Simulation summary

Formula; Space group; Case; Theory; Remark; Result; measured
Cl2HgTeZn; P2_1/m; spin-restricted; r2SCAN+rVV10; -; formation energy -0.8 eV per atom; -
Ho2S3 (holmium sulfide); R-3c; -; HSE; 4f levels left out; calculated band gap 3.4 eV; Ho2S3 (monoclinic, P21/m): band gap = 2.58 eV